Simulation summary

At the GGA-PBEsol level, VSi5C6 [P-4m2] (at 5 GPa) shows an average DOS within approximately ±0.4 eV of the Fermi level of 0.189 states/eV per atom.

At the GLLB-SC level, wurtzite MgSe (under +5.4% shear between [0001] and [11-20]) shows an electron effective mass m* of 0.24 m₀.

According to mBJ, Tl2CO3 [C2/m] (biaxially strained by +4.5% in the (010) plane) has a theoretical minimum vertical band gap of 3.411 eV.

At the GGA-PBEsol level, InB3N4 [P-43m] shows an electron effective mass m* of 0.90 m₀.

According to r²SCAN, TiSnSi2O8 [C2] (remark: doubtful: the cells may differ in a second way, such as a distortion that only some of them made, so their differences needn't come from the stated change) has a crystal density of 2.587 g/cm3, a cell length a of 7.594 Å, a b-axis lattice constant of 7.853 Å, a lattice parameter c of 7.550 Å and a conventional-cell β of 90.52 °.

According to rev-vdW-DF2, ordered W0.75Mo0.25Te2 [P-6m2] has an atomic volume of 25.4 Å³/atom.

According to GGA-PBE, Zr2HfC3 [P-3m1] (fixed Zr2TiC3 cell) has an avg. NN distance rNN of 2.293 Å and a ⟨dNN⟩ (Hf site, 6-fold coordination) of 2.284 Å.

According to GGA-PBEsol, a sheet of Pt3TeS2Se3 (-2% biaxial strain in its plane) has an avg. NN distance rNN of 2.442 Å, a vertical distance between the top and bottom atoms of 2.891 Å, a distance from sulfur to the closest atom in its first coordination shell of 2.379 Å and a longest S bond length in the first coordination shell of 2.379 Å.

At the HSE06+D3(BJ) level, rhombohedral LaAlO3 [R-3c] (ε = +3% along [0001], all other strain components zero) shows a theoretical minimum vertical band gap of 5.551 eV. Experiment gives unstrained LaAlO3 (perovskite, R-3c) a band gap of 5.6 eV.

At the MACE-MPA-0 (machine-learned potential) level, K2TaSbO6 [P4/mmm] shows an atomic volume of 13.1 Å³/atom.

According to PBE+D3(BJ), tetragonal Zn3P2 (biaxially strained by -0.8% in the (001) plane) has a theoretical bandgap energy of 0.31 eV. When unstrained Zn3P2 (tetragonal, P42/nmc) is measured, the band gap is 1.5 eV (direct).

According to HSE, tetragonal perovskite PbTiO3 (biaxially strained by +1.6% in the (001) plane) has a theoretical minimum vertical band gap of 3.188 eV.

According to r²SCAN, Cr2S3 [R-3] has a largest single-site spin moment (m_max) of 2.797 μ_B. When it is measured, the ordered moment is 1.82 μB (β, for Cr, 4.2 K, Cr III site).

According to GGA-PBE, ordered Hf0.25Zr0.25Ti0.5O2 [Pm] (remark: doubtful: it includes the strain energy of another functional's geometry) has a formation energy from the elements of -3.21 eV per atom.

According to GGA-PBE, La2MnCoSi2 [P-4m2] (biaxially strained by +2% in the (001) plane) has a net magnetization of 0.08 Bohr magnetons per atom.

According to GGA-PBEsol, ordered Mg0.5Zn0.5O [P-6m2] has a c33 of 224.4 GPa, a c44 of 84.12 GPa, a Voigt-Reuss-Hill Poisson ratio ν_VRH of 0.339, a longitudinal wave speed cL in a polycrystal of 6.875 km s⁻¹, a S-wave velocity of the polycrystalline material of 3.391 km s⁻¹ and a Debye characteristic temperature from elastic data of 506.7 K.